Q: What does MS1 give for NiCu6Ge (P-6m2, hexagonal) (on the lattice of PdCu6Ge)?
A: The density of states within about 0.2 eV of the Fermi level is 0.364 states/eV per atom.